{"formula": "NaTl2GaF6", "sg": "Fm-3m", "xc": "r²SCAN", "minimum Ga–F interatomic distance [Å]": 1.90, "minimum Na–F interatomic distance [Å]": 2.30, "minimum Tl–F interatomic distance [Å]": 2.98}
{"formula": "YSc12Zr5", "sg": "C2/m, no. 12", "xc": "r²SCAN", "volume per atom [Å3/atom]": 24.9}